DFT results

The (100) surface of CrCS (Pmn21) (7.2 Å film) was studied in DFT-LDA (remark: doubtful: the cell's symmetry or starting geometry may have kept it from a lower structure), where its electronic density of states near the Fermi level (within about 0.2 eV) equals 0.495 states/eV per atom. A thin film exposing the (001) face of In (roughly 9 Å in thickness, outermost In sites occupied by Al) was studied in GGA-PBEsol (remark: doubtful), where its electronic density of states near the Fermi level (within about 0.2 eV) equals 0.364 states/eV per atom. Within GGA-PBEsol, Ga-I is found to have an electronic density of states near the Fermi level (within about 0.2 eV) of 0.206 states/eV per atom. Within GGA-PBEsol, Ru2ZnGe(1 1 0) (P4/mmm) (6.3 Å slab) is found to have an electronic density of states near the Fermi level (within about 0.2 eV) of 1.220 states/eV per atom. PtPdSi2(0 1 0) (Pmn21) (5.6 Å slab) was studied in GGA-PBE, where its electronic density of states near the Fermi level (within about 0.2 eV) equals 0.579 states/eV per atom. In2GaAs2Sb (P3m1) was studied in WC, where its electronic density of states near the Fermi level (within about 0.2 eV) equals 0.063 states/eV per atom. Within GGA-PBE, the (10-10) surface of hcp Pd (P63/mmc) (14.1 Å film) is found to have an electronic density of states near the Fermi level (within about 0.2 eV) of 2.216 states/eV per atom. MoSi3C4 (P3m1) was studied in r2SCAN+rVV10, where its electronic density of states near the Fermi level (within about 0.2 eV) equals 0.160 states/eV per atom. LaIrSi3(1 0 0) (I4mm) (4.3 Å slab) was studied in r²SCAN, where its electronic density of states near the Fermi level (within about 0.2 eV) equals 0.591 states/eV per atom. NbO(1 1 0) (Pm-3m) (6.9 Å slab) was studied in DFT-LDA, where its electronic density of states near the Fermi level (within about 0.2 eV) equals 0.749 states/eV per atom. Hf3ZrN4 (Imm2) was studied in GGA-PBE, where its electronic density of states near the Fermi level (within about 0.2 eV) equals 0.236 states/eV per atom. Within DFT-LDA, a sheet of HfSnSe2Te2 (Pm) (2 layers) is found to have an electronic density of states near the Fermi level (within about 0.2 eV) of 0.251 states/eV per atom.